DFT results

According to DFT-r2SCAN, zirconium carbide (space group Fm$\bar{3}$m, #225) has a frozen-ion bulk modulus K (uniform strain) of 230 GPa.
At the DFT-r2SCAN level, niobium nitride (space group P$\bar{6}$m2, #187) shows a frozen-ion bulk modulus K (uniform strain) of 333 GPa.